1. Al2Au3Pd3 (space group R-3m, no. 166), on the lattice of Pd3Au3Sn2: rev-vdW-DF2 electronic density of states near the Fermi level (within about 0.2 eV) 0.388 states/eV per atom